{"compound": "LaInS2", "space_group": "R-3m", "method": "PET-OMAD-S (machine-learned potential)", "cell volume per atom [Å³ per atom]": 27.1}
{"compound": "AsS2", "space_group": "R-3m", "method": "rVV10", "cell volume per atom [Å³ per atom]": 21.0}
{"compound": "TaNbSi3C5", "space_group": "P3m1", "system": "+2% uniaxial strain along [1-100]", "method": "HSE06 hybrid DFT", "theoretical bandgap energy [eV]": 0.00}
{"compound": "Cd1 S2 Zn1", "space_group": "P3m1", "system": "+2% (0001) biaxial strain", "method": "DFT-LDA", "m_h* (harmonic average over directions) [mₑ]": 0.421, "strain energy per atom [meV atom⁻¹]": 5.988, "average of the two in-plane principal stresses (tension taken as positive) [GPa]": 2.194}
{"compound": "As3 Be2 Ge1 P1 Sn1", "space_group": "P1", "system": "at a pressure of 1 GPa", "method": "r2SCAN meta-GGA", "cell volume per atom [Å³ per atom]": 20.2}
{"compound": "TaCo3", "space_group": "Pmmn", "method": "DFT (PBEsol)", "E_form [eV per atom]": -0.21}
{"compound": "Ca1 Ni4 O8", "space_group": "R-3m", "method": "DFT (PBEsol)", "E_form [eV per atom]": -1.22}
{"compound": "Al5 As5 In1 Sb1", "space_group": "P3m1", "system": "at a pressure of 4 GPa", "method": "PBE0", "theoretical bandgap energy [eV]": 2.00}